compound & space group & method & average Bader volume of Hf [Å³] & average Bader volume of Pt [Å³] & average Bader volume of Sn [Å³] \\
\hline
SnPtHf & F$\bar{4}$3m & DFT (r2SCAN) & 14.7 & 26.8 & 22.3 \\